Compound & Case & Functional & Remark & Initial-state contribution to the defect-induced C 1s binding-energy shift ΔE$_{B}$, averaged over 2 atoms at a distance of 3.0 Å from the defect center [eV] & Average initial-state C 1s BE shift due to the defect for the 3 atoms in the lower-valued of 2 groups 3.1 Å from its center [eV] & Initial-state C 1s core-electron binding energy shift (ΔCEBE) induced by the defect on one atom lying 3.1 Å from its centre, the higher in value of 2 classes at that radius [eV] & Defect-induced C 1s BE shift without final-state effects (one atom 3.2 Å from the defect center, lower signed value of the 2 site types there) [eV] & Initial-state ΔBE(C 1s) due to the defect (avg. of 2 atoms, higher ΔBE of 2 site types 3.2 Å from defect center) [eV] & Defect-induced initial-state O 1s CLS of a single atom at 3.4 Å from the centre of the defect [eV] \\
\hline
4H-SiC with SiO$_{2}$ films on its polar faces & C vacancy (charge 0; 1.3 Å into the 4H-SiC from the interface at the Si face (0001) of 4H-SiC; nearest its centre are O at 1.1 Å, Si at 1.8 Å and Si at 1.9 Å) in a stack & PBEsol on HSE06 geometries & atoms' shifts narrowly missed their lab check; one small model of the interface; atoms move off their sites & 0.37 & -0.03 & 0.58 & -0.21 & -0.11 & -0.06 \\